Simulation summary

## PuMnBe2H8 (P-31m)
hybrid DFT (HSE06) results
calculated band gap: 2.49 eV